DFT results

compound  symmetry  system  method  remark  result
lithium rhodium sulfide (LiRhS2)  No. 164  (10-10) surface, 9.3 Å thick film  TASK  -  computed band gap E_g 0.22 eV
ZnWN2  P63/mmc  -  DFT-HSE06  -  computed band gap E_g 0.91 eV
Mg2La3Ag  P4/mmm  Au substituting for Ag, 1 in 4  PET-OMAD-S (machine-learned potential)  -  ΔE_sub -1.10 eV
cubic cadmium peroxide  No. 205  substitutional nitrogen impurity at the oxygen site, 1/16 substitution  rSCAN  doubtful: it includes the strain energy of another functional's geometry  ΔE_sub 2.72 eV
TiTa5  P21/m  -  DFT-r2SCAN  -  volume 17.9 A^3/atom
FeLa4OsRh2Si8  No. 8  -  MACE-MPA-0 (machine-learned potential)  -  aggregate shear-wave velocity V_S 3.188 km/s; Debye temperature (elastic) 395.0 K
Al2As3In2Sb  No. 156  substitutional sulfur impurity at the antimony site, 1/4 substitution  r2SCAN+D3(BJ)-ATM+SOC  doubtful: it includes the strain energy of another functional's geometry  ΔE_sub -0.45 eV
CaMnF6  R-3  Sn substituting for Ca, 1 in 4  DFT-r2SCAN  doubtful  ΔE_sub 4.29 eV
dihafnium nitride (Hf2N)  No. 58  -  LDA+SOC  doubtful: it includes the strain energy of another functional's geometry  ΔE_f -1.47 eV/atom
Ag4Zn4In3Ga  P3m1  -  DFT-PBEsol  -  electronic density of states near the Fermi level (within about 0.4 eV) 0.335 states/eV per atom; highest Gamma-point phonon wavenumber of the calculated cell 178.0 cm^-1; E_mix (ref. AgZnGa and AgZnIn, both P3m1) 4.767 meV/atom
silver molybdenum bromide (Ag2MoBr6)  -  neutral silver vacancy in a sheet, 36-atom host supercell, chemical potentials taken from the elemental phases  DFT-r2SCAN  -  formation enthalpy 0.81 eV
NbRb3Se3Te  No. 160  neutral niobium self-interstitial, cell size N_atoms = 32  MVS  -  net magnetic moment of the simulation cell (spin only) 1 μ_B; maximum local spin moment 1.097 μ_B